| crystal | space group | case | theory | remark | hole effective mass (harmonic mean over directions) [m_e] |
|---|---|---|---|---|---|
| monoclinic ordered Ga0.75Al0.25N | C2/m | same cell size and shape as Sc3AlN4 | LDA | doubtful: the gap is so narrow that the bands may be inverted | 0.799 |
| trigonal AlInN3Sc | P3m1 | - | LDA | - | 0.680 |